First-principles data

| formula | case | functional | remark | mean absolute value of the quadrupole coupling C_Q of ⁷¹Ga at the 4 sites bonded to 3 O atoms and 1 H atoms [MHz] | mean ⁷¹Ga NQCC magnitude C_Q, averaged over the 8 sites bonded to 4 O [MHz] |
|---|---|---|---|---|---|
| amorphous Ga2O3 | metal with a share of the trapped electrons at an O vacancy holding one H (charge -1; with two electrons trapped on metals) | HSE06 on r2SCAN geometries | such values missed their lab check; a learned potential made the glass; some sites aren't minima in HSE06; some sites include a lasting rearrangement of the glass | 29.1 | 24.3 |